Simulation summary

GeSiN2O (P21), (100) surface, 19.2 Å film / HSE06@PBE / ionization energy: 7.78 eV
SrH2 (Fm-3m, No. 225), (111) surface, film 10.2 angstroms in thickness / r2SCAN / ionization energy: 4.40 eV